* Ta4AlC3 (P63/mmc): r2SCAN surface energy of the easiest face's energetically favored termination at the upper limit of the C chemical potential 2.17 J m⁻², C-rich-limit work function ϕ of the energetically favoured termination of the easiest-to-form face 3.79 eV
* Ta3Bi5O15 (Pnc2): G₀W₀@r2SCAN computed G₀W₀ quasiparticle band gap 3.14 eV
* Ca7MgO16 (011) surface (P1): PBEsol γ_surf 0.69 J m⁻²
* MnCa15Sr8Sb16 (Cm): HSEsol computed E_g 1.55 eV
* VZrO4 (P2/c): r2SCAN+U (on a learned potential's structures, which DFT didn't relax again where its forces were small, with any size correction from that potential's own relaxations) (remark: here with no correction for the supercell's size) oxygen vacancy migration energy for three-dimensional diffusion 0.90 eV
* AlFe3Sc2 (0001) surface (P6_3/mmc): RPBE RPBE adsorption energy of H -0.56 eV, RPBE-calculated adsorption energy E_ads for OH -1.69 eV, ΔE_H* − ΔE_OH* from RPBE 1.14 eV
* AgCuHgGeTe4 (I-4), (103) surface: r2SCAN γ_surf 0.33 J m⁻²
* ScGe (Cmcm), ion: Ge, by: vacancy, directions: 1: a search for hops corrected in HSE06 (with a learned potential, which alone relaxed some or all structures) E_m(V_Ge) along the lowest-barrier path (HSE06) 0.60 eV